When Ga diffusing by the vacancy mechanism in titanium nitride (Ti2N) (space group P42/mnm, No. 136) (on Ti's site, paired with a vacancy of Ti) is calculated with PBEsol on r²SCAN geometries (remark: not checked against measurements; the host rearranges differently round the pair and the lone vacancy), the E_b(solute–vacancy), with E_b > 0 for attraction is 0.42 eV.
When the aqueous cleavage of the Ge-Si bond of Ge(OH)F2-SiH3 (a cluster model of SiGe) by F⁻ (3 further explicit waters, etchant at 1 mol/L, associative path) is calculated with ωB97M-V/C-PCM//B3LYP-D4 (remark: this method missed its lab check; no saddle was found, so a constrained structure stands in for it), the G_rel of the 1st TS (forming Ge–F bond, 25 °C, zero at separated reactants) is 20.0 kJ mol⁻¹.
When the elementary step CF2C(O)CC(CF)O* → CC(O)CC(CF2)O* + F* on the Al/Cu-terminated η2-CuAl(001) surface, with cell axes ordered b < c < a is calculated with rev-vdW-DF2 (remark: this method missed its lab check; no saddle, as the path falls straight to the products), the top of the proposed energy profile, referenced to the adsorbed reactant is 0.06 eV.
We ran HSE on Pt on Zn's site in zinc-blende ZnSe (space group F-43m) and found that its minimum Pt–Se interatomic distance in charge state +1 is 2.47 Å, its distance of the Pt atom from the lattice site, charge +1 is 0.05 Å, its minimum Pt–Se interatomic distance in charge state 0 is 2.45 Å, its distance of the Pt atom from the lattice site, charge 0 is 0.29 Å, its minimum Pt–Se interatomic distance in charge state -1 is 2.47 Å and its distance of the Pt atom from the lattice site, charge -1 is 0.17 Å.
We ran r²SCAN on HSE06 geometries on a Si substitutional on As adjacent to a Zn substitutional on Ga in ZB AsGa (charge -1, spin 1/2, about C3v symmetry) and found that its total spin-up minus spin-down population of the As atoms is 0.40 electrons, its total spin-up minus spin-down population of the Ga atoms is 0.12 electrons, its total spin-up minus spin-down population of the Si atoms is 0.34 electrons and its total spin-up minus spin-down population of the Zn atoms is 0.13 electrons.
We ran r²SCAN+rVV10 on the clean Ag(111) surface with adsorbed methanol (coverage 0.87 per nm², intact) and found that its shortest O-Ag bond length between adsorbate and surface is 2.49 Å, its maximum change in C–O bond length upon adsorption is 0.012 Å, its maximum change in C–H bond length upon adsorption is -0.006 Å and its maximum change in O–H bond length upon adsorption is 0.005 Å.
We ran B3LYP-D4/C-PCM on the second transition state in the aqueous cleavage of the Si-O bond of Si(OH)3-OAs(OH)2 (a cluster model of arsenic-doped oxide) by HO2⁻ (keeping its O-O bond) (3 further explicit waters, etchant at 1 mol/L, associative path; at this point: Si-O breaks) and found that its d(Si–O) for the bond to the leaving group is 2.278 Å and its imaginary-mode frequency ν_i (magnitude) is 184 cm⁻¹.
When N2H4 adsorbed on Ir(111) precovered with 1.9 hfac per nm² (1.61 nm² cell, hfac: hexafluoroacetylacetonate) is calculated with rev-vdW-DF2 (remark: this method missed its lab check on clean surfaces; the clean surface's cell may differ in width), the change in adsorbate binding energy from the clean surface (positive = weakened, negative = strengthened) is -0.63 eV.
We ran RPBE//rev-vdW-DF2 on Mo(N(CH3)2)4* → Mo(N(CH3)2)3* + N(CH3)2* on H-precovered Mo(321) (10.8 H nm⁻²) (1.67 nm² cell) (remark: the reactant is unbound in this method, so this means little) and found that its energy barrier for the surface reaction from the adsorbed initial state is 0.35 eV.
We ran HSE06 on r²SCAN geometries on a Ga atom (bonded to 4 O; 3.84 Å from the defect) at interstitial H (charge -1; as H on metal; nearest metals Ga at 1.6 Å, Ga at 2.1 Å, Ga at 2.5 Å, Ga at 3.0 Å and Ga at 3.7 Å) in amorphous Ga-Zn oxide (Ga:Zn = 5:1) (remark: such values missed their lab check; a learned potential made the glass; usually not the lowest form at this charge; includes a lasting rearrangement of the glass) and found that its ⁷¹Ga QCC (C_Q) is 8.1 MHz.
We ran HSE06 on r²SCAN geometries on an In atom (bonded to 5 O; 3.57 Å from the defect) at interstitial H (charge +1; as a hydroxyl; nearest metals Zn at 2.5 Å, In at 2.6 Å, In at 2.7 Å, In at 3.1 Å and Zn at 3.1 Å) in amorphous In-Zn-O with In:Zn = 2:1 (remark: such values missed their lab check, which had only other elements; a learned potential made the glass; includes a lasting rearrangement of the glass) and found that its indium-115 quadrupolar coupling C_Q is 294 MHz.
When a shorted capacitor of wurtzite ZnO (0001) between N-ended TiN(111) electrodes (8 cation planes thick, rock-salt TiN strained to fit the film, single domain) is calculated with r²SCAN+rVV10 (remark: not checked against measurements; an electrode reconstructed; an interface reacted), the fraction of the bulk out-of-plane polarization retained at the center of the film is 99 %.
We ran optB88-vdW//rev-vdW-DF2 on the step NH3* + F* → NH2* + HF* on ZrSi2(021) in the setting with c < a < b, Si-terminated (remark: the same calculation in rev-vdW-DF2 missed its lab check) and found that its barrier height from the separately adsorbed reactants is 1.07 eV.
When a La substitutional on Al adjacent to a La substitutional on Al in alpha-Al2O3 (space group R-3c, No. 167) (charge -1, spin 1/2, about C1 symmetry, nucleus: Al with 6 O at 1.79 to 2.08 Å, 2.98 Å from the atom with the most spin) is calculated with HSE (remark: the isotropic part lacks core polarization), the ²⁷Al isotropic hyperfine coupling constant is 23.4 MHz and the axial part b of the aluminum-27 hyperfine interaction (A∥ = A_iso + 2b) is 3.45 MHz.
When a Ti substitutional on In adjacent to a native O interstitial in bixbyite In2O3 (charge +1, C1 symmetry) is calculated with RPBE at r²SCAN's lattice, the d(O–O) at the defect is 1.471 Å.
We ran r²SCAN on a Zn atom (bonded to 4 O; 2.14 Å from the defect) at an O vacancy (charge 0; the missing O was bonded to 2 Ga and 1 Zn; nearest metals Ga at 1.4 Å, Ga at 1.7 Å, Zn at 2.1 Å, Ga at 3.5 Å and Ga at 3.8 Å) in amorphous Ga-Zn-O with Ga:Zn = 2:1 (remark: such values missed their lab check; a learned potential made the glass) and found that its QCC C_Q for Zn-67 is 33.7 MHz and its asymmetry parameter of the nuclear quadrupole interaction is 0.48.
When the O atom (of those within 4 Å) whose 1s level changes most at an O vacancy (charge 0) in amorphous Ga-Zn oxide (Ga:Zn = 1:5) is calculated with LAK with a full core hole on r²SCAN geometries (remark: such values missed their lab check; a learned potential made the glass; some sites include a lasting rearrangement of the glass), the site-averaged O K-edge NEXAFS centroid for the 8 atoms with a first coordination shell of 1 Ga and 2 Zn (528–548 eV window, 1 eV broadening, calibrated to the experimental peak position of ZnO) is 538.67 eV, the site-averaged O K-edge NEXAFS centroid for the 6 atoms with a first coordination shell of 1 Ga and 3 Zn (528–548 eV window, 1 eV broadening, calibrated to the experimental peak position of ZnO) is 538.64 eV, the spectral center of mass of the oxygen K-edge XAS within 528–548 eV, after 1 eV broadening and alignment to the measured ZnO peak, mean over the 3 oxygen sites 3-fold coordinated by zinc is 538.60 eV, the spectral center of mass of the oxygen K-edge XAS within 528–548 eV, after 1 eV broadening and alignment to the measured ZnO peak, mean over the 9 oxygen sites 4-fold coordinated by zinc is 538.66 eV, the O K-edge XANES onset energy shift with respect to the same atom in the defect-free host, 28-site average is -0.28 eV and the O K-edge absorption onset shift relative to the same atom without the defect, minimum over 28 sites is -0.68 eV.
We ran HSE06 on r²SCAN geometries on an In atom (bonded to 4 O; 3.99 Å from the defect) at an O vacancy (charge +2; the missing O was bonded to 3 In and 1 Ga; nearest metals In at 2.3 Å, Ga at 2.4 Å, In at 2.5 Å, In at 3.2 Å and Ga at 3.5 Å) in amorphous In-Ga oxide (In:Ga = 2:1) (remark: such values missed their lab check, which had only other elements; a learned potential made the glass) and found that its indium-115 quadrupolar coupling C_Q is -218 MHz.
We ran HISS on interstitial O near the a-HfO2/a-In2O3 interface (1.1 Å into the amorphous In2O3 from interface 2, bonded to 2 In + 1 O at charge +2, bonded to 1 Hf + 3 In at charge -2) (remark: one site in one model; a metastable level in HSE06; the glass itself may hold the carrier; includes a wider rearrangement of the stack; the defect moves or rebonds away from this site; not converged with the cell's size; its depth differs with its charge; the same calculation in HSE06 missed its lab check) and found that its E_t − E_v (+1/0), a-In2O3 is 0.72 eV.
We ran r²SCAN molecular dynamics on one impact of a neutral 25 eV O atom on reconstructed adsorbate-free β-Si3N4(0001) (incident along the normal, aimed at a point 0.1 Å from the highest Si atom, on a line that passes 0.10 Å from Si 0.6 Å below the top and 1.66 Å from N at the top, slab at 0 K, depths below the host's highest atom, negative above it) (remark: one trajectory, not a mean) and found that its projectile–nearest-atom separation at 0.5 fs is 3.27 Å, its projectile–nearest-atom separation at 4.1 fs is 2.74 Å, its projectile–nearest-atom separation at 7.7 fs is 2.16 Å, its projectile–nearest-atom separation at 11.3 fs is 1.52 Å, its projectile–nearest-atom separation at 14.9 fs is 1.07 Å and its projectile–nearest-atom separation at 18.8 fs is 1.54 Å.
When a C substitutional on O adjacent to a Nb substitutional on Hf in monoclinic HfO2 (space group P21/c, No. 14) (charge -2, spin 1/2, on the O site with 4 Hf at a mean 2.20 Å, about C1 symmetry) is calculated with r²SCAN on HSE06 geometries, the total spin-up minus spin-down population of the C atoms is 0.00 electrons, the total spin-up minus spin-down population of the Hf atoms is 0.10 electrons, the total spin-up minus spin-down population of the Nb atoms is 0.71 electrons and the total spin-up minus spin-down population of the O atoms is 0.19 electrons.
We ran rev-vdW-DF2 on the TS for inward diffusion of H at Ru(10-11) (the most weakly bound atom of an adsorbed layer of 10.6 H atoms/nm² (7 per cell), with the others left on the surface, between its most stable site up to 2.15 Å deep and that 2.15 to 4.3 Å deep) and found that its maximum host-atom displacement induced by all H atoms in the cell is 0.13 Å and its total host strain energy E_strain from all H atoms in the cell is 0.49 eV.
We ran HSE06 (partly with r²SCAN force constants) + T-matrix and Boltzmann transport on interstitial Al in MgO (space group Fm-3m) (charge +1, no free-carrier scattering, 1e20 defects/cm³) (remark: the same calculation in r2SCAN missed its lab check on dopants that give free carriers; the defect's scattering is probably a little low) and found that its mean phonon-defect scattering rate at 2 THz (force-constant perturbation only) is 13 ns⁻¹, its mean phonon-defect scattering rate at 3 THz (force-constant perturbation only) is 120 ns⁻¹, its mean phonon-defect scattering rate at 4 THz (force-constant perturbation only) is 370 ns⁻¹, its mean phonon-defect scattering rate at 6 THz (force-constant perturbation only) is 320 ns⁻¹, its mean phonon-defect scattering rate at 8 THz (force-constant perturbation only) is 310 ns⁻¹ and its mean phonon-defect scattering rate at 12 THz (force-constant perturbation only) is 320 ns⁻¹.
We ran LAK with a full core hole on r²SCAN geometries on an O atom (neighbours In at 2.12 Å (which has 6 O), In at 2.24 Å (6 O), In at 2.24 Å (6 O), Zn at 2.48 Å (5 O)) in amorphous In-Ga-Zn-O (In:Ga:Zn = 5:1:3) (defect-free, quenched sample 6, 1 eV broadening, energy scale calibrated to ZnO's measured peak) (remark: such values missed their lab check; a learned potential made the glass) and found that its oxygen K-edge XAS onset (0.25 Mb cross-section threshold) is 531.19 eV, its spectral centroid E_c of the oxygen K-edge absorption in the range 528 to 548 eV is 537.89 eV, its X-ray absorption peak energy E_p (O K edge, 1st of 4 peaks) is 532.9 eV, its position of the 2nd of 4 oxygen K-edge absorption peaks is 537.0 eV, its photon energy at the 3rd of 4 O K-edge absorption maxima is 538.9 eV and its position of the 4th of 4 absorption peaks at the O K edge is 544.0 eV.